Calculated properties

Calculations on MoWPt4Co2 in Amm2, #38 (1 + 1 superlattice) with DFT-PBEsol yield a density of states within about 0.4 eV of the Fermi level of 0.964 states/eV per atom, a spin polarisation near the Fermi level of -16.27 % and a largest spin moment on one atom of 0.557 μB.
With MN15-L, we obtain for Na2TiCrSe4 in P2/m, #10 a density of states within about 0.4 eV of the Fermi level of 0.312 states/eV per atom, a spin polarisation near the Fermi level of 100 % and a largest spin moment on one atom of 3.642 μB.